Task: estimate the PBEsol ΔSCF on r²SCAN+rVV10 geometries result for an F atom (in F5W; bonded to W, and to In of the surface; one of 2 alike) of reacted WF6 (split into F5W (on In and O) and F (on In)) on adsorbate-free In2O3(111) in the bixbyite structure (coverage 0.56 per nm²) (remark: its lab check passed, but had no case like this; other products may be lower).
Answer: F 1s BE (vs. E_vac of the adsorbate-free surface, one-point calibration to experiment) 691.12 eV

Q: What does r²SCAN+rVV10//rev-vdW-DF2 give for the reaction IrCp(CO)2* → Ir(CO)2* + (Cp)* on Ir(211) precovered with 7.7 O per nm² (1.82 nm² cell) (remark: the same calculation in rev-vdW-DF2 missed its lab check on clean surfaces' barriers; the barrier may be too high, as the path starts above the reactants' lowest state; no saddle was found on the path)?
A: The Ea,app along the proposed path (gas-phase reactant as reference) is -2.55 eV.

Q: What does LAK on r²SCAN geometries give for In2O3 (Ia-3) with Cl on 1.04% of the O sites (4.8×10²⁰ cm⁻³) (periodic array of neutral dopants, at the undoped r2SCAN lattice, no spin-orbit coupling) (remark: not checked against measurements)?
A: The electron Fermi energy (EF − Ec) from the unperturbed host band structure at the same carrier concentration is 0.813 eV and the DOS at the Fermi level in the rigid-band approximation (undoped host, same electron density) is 1.1e+21 per eV per cm³.

Q: What does TASK give for Si on Hf's site near the interface of monoclinic HfO2(001) on amorphous SiO2 (0.4 Å into the monoclinic HfO2 from interface 2, at a site bonded to 7 O) (remark: one site in one model; includes a wider rearrangement of the stack; involves a charge at which the stack's own anions bond to each other; the same calculation in HSE06 missed its lab check)?
A: The effective correlation energy U for defect charge q = +1 is -0.39 eV.

Q: What does RPBE give for Mn_4 cluster on the clean RuO2(110) surface (unreacted with the surface) (remark: the same calculation in r2SCAN+rVV10 missed its lab check; rests on an intact structure that is metastable against reacting with the surface; the slab's magnetism may be an artefact)?
A: The energy of the heaped or upright form relative to the flat-lying form is 1.10 eV.

Q: What does HSE06 on r²SCAN+rVV10 geometries give for Mo-site-doped 2H-MoSe2 (P63/mmc) with an atomic ratio Zr/(Mo + Zr) of 4.17% (6.7×10²⁰ cm⁻³) (bulk layered crystal, periodic array of neutral dopants, at the undoped r2SCAN+rVV10 lattice, no spin-orbit coupling) (remark: not checked against measurements; its carriers are neither clearly free nor bound)?
A: The computed HOMO–LUMO gap of the doped supercell over the sampled k-points is 0.129 eV.

Q: What does r²SCAN+rVV10 give for the etch step (*NH)2(*O)Si(OH) + H2O(g) → (*NH)2Si(OH)2 + *OH (H2O breaking the Si-O back bond) on amorphous Si2N2O surface bearing 1.7 NH2 groups, 3.4 OH groups and 3.4 NH groups per square nanometer (at the Si that starts bonded to O at 1.62, O at 1.66, N at 1.70 and N at 1.73 Å, whose 1.66 Å bond breaks, 1.18 nm² cell) (remark: one patch of a glass that a learned potential made; one site of one small amorphous model; the surface is metastable, as it has a lower form)?
A: The energy of the highest occupied state of the initial slab, referenced to vacuum is -5.58 eV, the slab conduction band minimum (CBM) including surface states, relative to vacuum, before reaction is -1.14 eV, the Δμz per cell (TS − initial surface, z pointing out of the surface) is 0.03 e Å and the q_Hirshfeld(reacting Si, TS) is 0.51 e.

Task: estimate the rev-vdW-DF2 result for atomic Ni adsorbed on Ni-terminated δ-Ni2Si(100) (axes b < a < c) precovered with 8.6 SiCl per nm² (1.05 nm² cell) (remark: the layer rearranges into a lower form than its reference).
Answer: q_ads (Bader) -0.22 e, change in work function due to adsorption -0.02 eV and ω_max of the adsorbate (harmonic) 221 cm^-1

Q: What does r²SCAN on HSE06 geometries give for a zinc–zinc defect pair (Zn_Ga–Zn_Ga) in monoclinic gallium(III) oxide (charge -1, spin 1/2, on the Ga site with 4 O at a mean 1.84 Å and the Ga site with 4 O at a mean 1.84 Å, about Cs symmetry, nucleus: Ga with 4 O at 1.83 to 1.86 Å, 3.28 Å from the atom with the most spin, mean of 2 alike)?
A: The nuclear quadrupole coupling constant (NQCC) of gallium-69 is 14.5 MHz and the spin density integrated over the atom's Voronoi cell is -0.002 electrons.

Task: estimate the r²SCAN molecular dynamics result for one impact of a neutral 50 eV Ar atom on reconstructed bare β-Si3N4(0001) (incident at 30° from the normal, on a line that passes 0.99 Å from N 1.7 Å below the top and 1.98 Å from Si 1.9 Å below the top, slab at 0 K, depths below the host's highest atom, negative above it) (remark: one trajectory, not a mean).
Answer: kinetic energy of the impinging particle at a simulation time of 29.4 fs 17.44 eV, kinetic energy of the impinging particle at a simulation time of 30.5 fs 14.85 eV, kinetic energy of the impinging particle at a simulation time of 63.5 fs 4.72 eV, kinetic energy of the impinging particle at a simulation time of 130.8 fs 2.68 eV, kinetic energy of the impinging particle at a simulation time of 176.8 fs 4.67 eV and kinetic energy of the impinging particle at a simulation time of 215.7 fs 4.98 eV

Q: What does r²SCAN on r²SCAN+rVV10 geometries give for one Ne atom in HfAl2O5 in non-crystalline form (at one cell's bottleneck, in a ring of 2 Al, 2 Hf and 4 O atoms, centred 1.65 Å from the nearest atom of the undisturbed glass, closest contact Ne to Al 2.11 Å) (remark: not checked against measurements; a learned potential made the glass; bonds of the glass change)?
A: The permeation barrier (highest point on the lowest-barrier path through the glass, relative to the free gas) is 2.99 eV and the energy barrier for diffusion along the easiest path through the glass (highest point minus lowest-energy site) is 2.36 eV.

Task: estimate the HSE result for N on O's site next to S on O's site in wurtzite ZnO (P63mc) (charge +2, spin 1/2, about C1 symmetry, nucleus: S with 1 N at 1.67 Å and 3 Zn at 2.33 to 2.38 Å, part of the defect, 1.67 Å from the atom with the most spin) (remark: the isotropic part lacks core polarization).
Answer: smallest-magnitude principal component of A(³³S) -28.5 MHz, intermediate-magnitude principal value of the ³³S hyperfine tensor -31.6 MHz and ³³S A-tensor eigenvalue with the largest absolute value 79.7 MHz